First-principles data

Crystal  Space group  Functional  Result
CoNiSi  Pnma  DFT (r2SCAN)  ħω_p 3.25 eV; √⟨v_F²⟩ 3.11 ×10⁵ m/s; product of resistivity and mean free path 16.1 ×10⁻¹⁶ Ω m²; plasma frequency along the direction where it is lowest 2.88 eV; largest principal plasma frequency 3.43 eV; ρλ product along the best axis 13.8 ×10⁻¹⁶ Ω m²
CsAgMnCl6  P312  r2SCAN+U+rVV10  Cl quadrupolar coupling magnitude 27.7 MHz; position of the highest-frequency peak in the chlorine NQR spectrum 15.0 MHz